Task: estimate the DFT (PBE) result for ErFe3C3 (P6_3/mmc, #194).
Answer: E_form -0.03 eV/atom

Q: What does DFT (PBE) give for HoCr2Mn4Sn6 (Cmm2, #35)?
A: The atomic volume is 17.9 Å^3/atom.

Task: estimate the PBE+SOC result for 3C-metallic silver.
Answer: near-Fermi-level density of states (DOS, window half-width ≈ 0.2 eV) 0.280 states/eV per atom and ⟨v_F⟩ 13.91 10⁵ m/s

Q: What does WC give for CdIn2HfO6 (P-6m2, #187)?
A: The near-Fermi-level density of states (DOS, window half-width ≈ 0.2 eV) is 0.105 states/eV per atom.

Task: estimate the MACE-MPA-0 (machine-learned potential) result for SrAl2SnO6 (P-3m1, #164).
Answer: bulk modulus 147 GPa

Q: What does DFT (PBEsol) give for Mg3Ti2O7 (Cmc2_1, #36) (under biaxial strain of -1.2% in the (001) plane)?
A: The lattice constant a is 17.51 Å, the b is 5.063 Å, the unit cell dimension c is 5.354 Å, the mass density is 3.928 g cm⁻³, the average distance from each atom to its closest neighbor is 1.927 Å and the d_min(Ti–first shell) is 1.894 Å.

Q: What does DFT (PBE) give for ordered In0.5GaAl0.5O3 (Cm, #8) (under biaxial strain of +0.8% in the (001) plane)?
A: The atomic volume is 11.8 Å^3/atom.

Task: estimate the DFT (PBEsol) result for ordered Cd0.5Zn0.5S (P3m1, #156).
Answer: atomic volume 22.3 Å^3/atom

Task: estimate the r2SCAN meta-GGA result for HfTa2C3 (P-3m1, #164).
Answer: calculated E_gap 0.00 eV

Task: estimate the DFT (PBEsol) result for a sheet of WMoTe4 (-1.5% uniaxial strain in its plane, at right angles to a shortest lattice vector).
Answer: in-plane transverse strain 0.292 %

Q: What does HSE06@PBE give for In2Ga2SSe3 (P3m1)?
A: The calculated lowest direct bandgap is 1.273 eV.

Task: estimate the rVV10 result for CrMo3O12 (Pm) (+1% uniaxial strain along [010], other dimensions held) (remark: doubtful: the k-points may have missed a band edge, or a crossing of bands).
Answer: average electron effective mass 1.68 m_e